Simulation summary

At the r2SCAN on HSE06 geometries level, a vacancy–carbon defect pair (VAl–CAl) in α-Al₂O₃ in #167 (charge 0, spin 1, about C1 symmetry, nucleus: Al with 6 O at 1.89 to 1.95 Å, part of the defect, 3.71 Å from the atom with the most spin) (remark: the ground state is unsure; the isotropic part lacks core polarization) shows an a_iso(²⁷Al) of -0.24 MHz and a ²⁷Al anisotropic hyperfine constant b (A∥ = a + 2b) of 0.20 MHz.
At the DFT-HSE06 level, a hydrogen–vacancy defect pair (Hᵢ–Va_Al) in wurtzite AlN in #186 (charge 0, spin 1, about Cs symmetry, nucleus: Al with 4 N at 1.87 to 1.89 Å, 1.89 Å from the atom with the most spin, mean of 2 alike) (remark: the isotropic part lacks core polarization) shows an a_iso(²⁷Al) of -11.8 MHz and a ²⁷Al anisotropic hyperfine constant b (A∥ = a + 2b) of 0.82 MHz.